Computed values

* ordered TaVGe0.5Si0.5 (P4mm), point defect In_Ge, 1 in 4: HISS DOS within ~0.4 eV of EF 0.310 states/eV per atom
* ordered Hf0.5Ti1.5CN(110) (P4mm), 4.4 Å film: SevenNet-l3i5 (machine-learned potential) γ_surf 1.4 J/m^2
* Mg-Pd-Ag-Au compound Mg2Pd5Ag3Au2 (Cm): r2SCAN DOS within ~0.4 eV of EF 0.335 states/eV per atom, ΔH_mix relative to Mg2Pd5Au5 (C2/m) and Mg2Pd5Ag5 (C2/m) -16.73 meV/atom
* FePt4Ni4 (I4/mmm): EAM (force field) (remark: without LO-TO splitting) ω_max(Γ) 253 1/cm
* MnFeSn4 (I422), (100) surface, 9.7 Å film: PET-OMat-S (machine-learned potential) γ_surf 0.9 J/m^2
* ordered In0.75Ga0.25Se0.75S0.25, neutral point defect Se_S in a sheet, 32-atom cell: HISS theoretical maximum gap around the Fermi energy 2.719 eV, theoretical energy separation between the highest filled and lowest empty states 2.719 eV
* ScMnFe2C (scandium manganese iron carbide) (P4/mmm), point defect B_C, 1 in 8: HSEsol DOS within ~0.4 eV of EF 0.363 states/eV per atom, spin polarisation in the vicinity of the Fermi level -16.84 %, total spin magnetic moment of the cell 32.83 Bohr magnetons, maximum atom-resolved spin moment 3.097 Bohr magnetons
* MnAl6Si2 (manganese aluminum silicide) (P-62m), (10-10) facet, 5.9 Å film: LDA (remark: doubtful: it includes the strain energy of another functional's geometry) γ_surf 1.1 J/m^2
* KNa2YI6 (R3), neutral H interstitial, 30-atom cell: LDA total spin magnetic moment of the cell 1 Bohr magnetons, maximum atom-resolved spin moment 0.177 Bohr magnetons
* Hg2ZnO3 (mercury zinc oxide) (Cmc2_1), neutral point defect V_Zn, 36-atom cell: r2SCAN average displacement of first-nearest-neighbor atoms away from the defect site 0.371 Å, greatest distance moved by any host atom 1.044 Å
* RbKCuAs (P21/m), Cs substituting for Rb, 1 in 8: PBEsol substitution energy E_sub 0.0 eV
* MgCu2SnTe4 (magnesium copper tin telluride) (P-42m), point defect Cd_Cu, 12.5% Cd: r2SCAN DOS within ~0.4 eV of EF 0.151 states/eV per atom
* La5Co2Sn (Fmmm), Ru substituting for Co, 1 in 8: PET-OMat-S (machine-learned potential) substitution energy E_sub -0.5 eV
* Cd3O2Cl2(001) (P2_1/c), 11.9 Å film: HSE06 theoretical E_gap 2.9 eV
* TaNb2WSe8 (tantalum niobium tungsten selenide) (Imm2), neutral point defect V_Se (site 2 of 4), 24-atom cell: vdW-DF (remark: doubtful: the cell's symmetry or starting geometry may have kept it from a lower structure) DOS within ~0.4 eV of EF 0.440 states/eV per atom
* Mo-Ag compound Mo5Ag2 (I4/mmm), point defect In_Ag, 1 in 10: HSE06 (remark: doubtful: the cells may differ in a second way, such as a distortion that only some of them made, so their differences needn't come from the stated change) substitution energy E_sub -1.6 eV